Formula, Space group, System, Method, Remark, Result
Mg₃Ga intermetallic, "Pm3̄m, #221", "(111) surface, d_slab = 12.4 Å", HSE06, doubtful, DOS within ~0.2 eV of E_F 0.336 states/eV per atom
zirconium nickel silicide (Zr₂Ni₁₂Si₇), "P3̄, #147", "gallium on the silicon site (Ga_Si) (6-fold site), 1 out of 14", r2SCAN+rVV10, -, substitutional energy 0.26 eV
pyrite-type SiN₂, -, "boron on the nitrogen site (B_N), 1 out of 16", AM05, doubtful: it includes the strain energy of another functional's geometry, substitutional energy 4.13 eV
ordered Na₀.₅Li₀.₅YF₄, "Cmcm, #63", "neutral lithium self-interstitial (Liᵢ), 24-atom supercell", r2SCAN, doubtful: two programs disagree under PBEsol, net μ_spin per cell 1 μ_B